reaction Ru(EtCp)(dmpd)* + H* → Ru(EtCp)* + Hdmpd* on Ru(10-11), Hdmpd: 2,4-dimethyl-1,3-pentadiene, dmpd: 2,4-dimethylpentadienyl
functional: rev-vdW-DF2
remark: this method puts whole depositions too far uphill
surface reaction energy ΔE, each adsorbate in its own cell: -2.82 eV